Calculated properties

With r2SCAN, we obtain for intermetallic PrNiIn (#189) an enthalpy of formation of -0.5 eV atom⁻¹.

With r2SCAN+U, we obtain for Ca2AgCu6Pt7O24 (P-1) an enthalpy of formation of -1.0 eV atom⁻¹.

Calculations on Be7Al2P2S4Cl6 (C222) with r2SCAN+rVV10 yield an enthalpy of formation of -1.3 eV atom⁻¹.

Calculations on Ni2Cu2Zn3Ge (Pn-3m) with HSE06 yield an enthalpy of formation of -0.2 eV atom⁻¹.

Calculations on KNi2AlGe (P4/nmm) with r2SCAN+rVV10 yield an enthalpy of formation of -0.3 eV atom⁻¹.

With r2SCAN+rVV10, we obtain for CsCl-type RbBr (#221) an enthalpy of formation of -2.0 eV atom⁻¹. Experiment gives RbBr (Fm-3m) a formation enthalpy of -95.9 kcal/mol (single crystal, 298 K).

Calculations on intermetallic PtCu2Zn (#123) with r2SCAN yield an enthalpy of formation of -0.3 eV atom⁻¹.

Calculations on Y2Ru (Pnnm) with r2SCAN yield an enthalpy of formation of -0.2 eV atom⁻¹.

With r2SCAN, we obtain for intermetallic W2NiPt3 (#59) an enthalpy of formation of -0.3 eV atom⁻¹.

Calculations on TaO2F (#155) with r2SCAN yield an enthalpy of formation of -3.3 eV atom⁻¹.

With r2SCAN, we obtain for cesium indium aluminum fluoride (Cs2InAlF6) (#225) an enthalpy of formation of -3.2 eV atom⁻¹.

Calculations on cesium scandium selenide (CsSc4Se6) (#12) with r2SCAN yield an enthalpy of formation of -1.9 eV atom⁻¹.